Simulation summary

DFT-PBE predicts that monoclinic Pd5Pt3GeSi7 (space group No. 6) (remark: doubtful: it includes the strain energy of another functional's geometry) has a ΔE_mix vs. Pm Pt8GeSi7 and Pm Pd8GeSi7 of -7.793 meV atom⁻¹.